Computed values

| Crystal | Symmetry | Case | Functional | Remark | Oxygen-17 hyperfine interaction tensor eigenvalue closest to zero [MHz] | Intermediate-magnitude principal value of the ¹⁷O hyperfine tensor [MHz] | Oxygen-17 hyperfine interaction tensor eigenvalue farthest from zero [MHz] | Core spin-polarisation contribution to A_iso(¹⁷O) [MHz] |
|---|---|---|---|---|---|---|---|---|
| α-aluminum(III) oxide | R-3c, No. 167 | Ta substituting for Al, charge +1, spin 1/2, about C1 symmetry, nucleus: O with 3 Al at 1.85 to 1.99 Å and 1 Ta at 2.01 Å, 2.01 Å from the atom with the most spin | HSE06 | - | 7.53 | 7.96 | -14.5 | 3.91 |
| baddeleyite (zirconium(IV) oxide) | - | vacant O site next to Nb substituting for Zr, charge -1, spin 1, on the O site with 4 Zr at a mean 2.21 Å, about C1 symmetry, nucleus: O with 3 Zr at 2.05 to 2.15 Å, 3.58 Å from the atom with the most spin | HSE06 | - | -1.44 | -1.55 | -5.52 | 1.00 |
| HfZrO4 | Pc | La on Zr's site next to Y on Hf's site, polar orthorhombic phase, Hf and Zr in alternate (001) planes, charge -1, spin 1/2, about C1 symmetry, nucleus: O with 1 O at 2.08 Å, 2 Hf at 2.19 to 2.34 Å and 2 Zr at 2.21 to 2.27 Å, 2.08 Å from the atom with the most spin | HSE06 | this charge is never the stable one | -6.24 | -6.64 | -201 | 55.5 |
| alpha-quartz germanium(IV) oxide | P3121, No. 152 | Si substituting for Ge next to Hf substituting for Ge, charge +1, spin 1/2, about C1 symmetry, nucleus: O with 1 Si at 1.61 Å and 1 Ge at 1.76 Å, 2.57 Å from the atom with the most spin | HSE06 | HSE06, which gave the structure, may spread the hole too far | 3.51 | 4.20 | -13.9 | 4.88 |
| baddeleyite-type hafnium(IV) oxide | - | vacant O site next to W substituting for Hf, charge -2, spin 1, on the O site with 3 Hf at a mean 2.08 Å, about C1 symmetry, nucleus: O with 3 Hf at 2.08 to 2.22 Å and 1 W at 2.18 Å, 2.18 Å from the atom with the most spin | HSE06 | the ground state is unsure | 1.93 | 4.31 | -6.37 | 1.68 |